First-principles data

An O atom (bonded to 1 In, 2 Ga and 1 Zn at 1.91 to 2.39 Å) in InGaZnO₄ in a low-density amorphous state at 5.53 g/cm³ (melt-quench model no. 5, without defects) was studied in r2SCAN with semicore states (remark: such values missed their lab check; a learned potential made the glass), where its nuclear quadrupole coupling constant C_Q of ¹⁷O equals -2.14 MHz.
Within ωB97M-V//r2SCAN+rVV10, the reaction [C6H4N3]* + MoO2Cl2 → Cl* + [C6H4N3]MoO2Cl at a full inhibitor layer of benzotriazole (bound by benzotriazole + OH* → C6H4N3* + H2O; 2.1 per nm²) on amorphous SiO2 with 4.1 OH per nm² (1.45 nm² cell) (remark: not checked against measurements; one patch of a glass that a learned potential made; the slab has a lower form) is found to have a reaction energy to the adsorbed products, relative to the separated reactants of -0.32 eV and a ΔE_rxn (separated reactants → separated products) of 0.59 eV.